| Compound | Space group | Method | Reflectance (450 nm) [%] | Reflectance (550 nm) [%] | Reflectance (633 nm) [%] | Reflectance (650 nm) [%] |
|---|---|---|---|---|---|---|
| Nb6FeAl2 | P-62m | r²SCAN | 55 | 56 | 56 | 56 |
| Nd2NiB10 | Pbam, #55 | r²SCAN | 35 | 39 | 43 | 43 |
| ScNiSi2 | Immm, #71 | r²SCAN | 49 | 50 | 48 | 48 |
| LaZn10Al2 | Fmmm, #69 | r²SCAN | 73 | 75 | 73 | 73 |
| TiW2Ru5B2 | P4/mbm, #127 | r²SCAN | 59 | 57 | 55 | 56 |
| Ta3Nb4Rh | P4/mmm, #123 | r²SCAN | 50 | 63 | 67 | 68 |
| LaPtAl | P-62m | r²SCAN | 49 | 54 | 50 | 52 |
| Sr2LaInO | P4/mmm | r2SCAN+rVV10 | 44 | 46 | 49 | 49 |